Simulation summary

Formula  Symmetry  Theory  Result
Zr4Al2CN  P-3m1  SCAN  D(E) averaged from about 0.2 eV below to about 0.2 eV above EF 0.359 states/eV per atom
PbRuO3  Pm-3m  GGA-PBEsol  D(E) averaged from about 0.2 eV below to about 0.2 eV above EF 0.648 states/eV per atom; degree of spin polarisation around EF -0.36 %; largest atomic spin magnetic moment 0.832 Bohr magnetons